At the r2SCAN+rVV10 level, one Pd atom on free-standing monolayer 1H-MoS2 with a 21.8° tilt boundary of pentagons and heptagons, with S-S bonds (at its deepest site) shows a distance of the atom from the monolayer mid-plane of 0.00 Å, a net Bader charge of Pd of 0.07 e, a Hirshfeld spin moment of Pd of 0.00 μB, a N↑ − N↓ of 0 μB, a closest Pd–S distance of 2.28 Å and a closest Pd–Mo distance of 2.69 Å.
At the r2SCAN+rVV10 level, Ni (single atom) / free-standing pristine 1L 1T-PtSe2 (where the atom settles on the sheet) (remark: this method missed its lab check) shows a distance of the atom from the monolayer mid-plane of 1.30 Å.